First-principles data

When tetragonal Sc2IrRuCo4C2 (#139) is calculated with GGA-PBEsol, the energy of formation is -0.35 eV/atom.